Computed values

Q: What does PBEsol on HSE06 geometries give for a Ga-on-N antisite (Ga_N) in GaN (gallium(III) nitride) (net charge +2, S = 1 spin state, roughly trigonal (C_3v))?
A: The net unpaired spin on all gallium atoms combined is 1.27 electrons and the net unpaired spin on all nitrogen atoms combined is 0.73 electrons.

Task: estimate the HSE06 result for O-site N complexed with interstitial H (N_O–H_i) in beta-gallia in C2/m, monoclinic (net charge +1, electron spin 1/2, host O site with 3 bonds to Ga averaging 1.87 Å, symmetry close to C1) (remark: this charge is never the stable one).
Answer: net unpaired spin on all gallium atoms combined -0.01 electrons, net unpaired spin on all hydrogen atoms combined 0.00 electrons, net unpaired spin on all nitrogen atoms combined 0.89 electrons and net unpaired spin on all oxygen atoms combined 0.13 electrons

Q: What does HSE06 give for Ga-site Sn complexed with a vacant Zn site (Sn_Ga–Va_Zn) in InGaZnO4 (indium gallium zinc oxide) in P2/m, monoclinic (row-ordered Ga/Zn, q = 0, S = 1/2, approximately C1 symmetry) (remark: this charge is never the stable one)?
A: The net unpaired spin on all gallium atoms combined is 0.00 electrons, the net unpaired spin on all indium atoms combined is -0.02 electrons, the net unpaired spin on all oxygen atoms combined is 1.02 electrons, the net unpaired spin on all tin atoms combined is 0.00 electrons and the net unpaired spin on all zinc atoms combined is 0.00 electrons.